DFT results

| Formula | Symmetry | Case | Theory | Remark | E_f(ε) − E_f(0) for charge state q = +1 with E_F at the VBM, biaxial strain ε = +2% in the (001) plane, most favorable orientation [meV] |
|---|---|---|---|---|---|
| cubic Y2O3 | Ia-3 | Ca on Y's site next to F on O's site, in its lowest form at each charge | HSE06 | the supercell may bias an open shell's anisotropy; it may have changed its form; not checked against measurements | -132 |